DFT results

- CsIr4Al3Ge [P4/nmm]: r²SCAN+rVV10 enthalpy of formation -0.78 eV atom⁻¹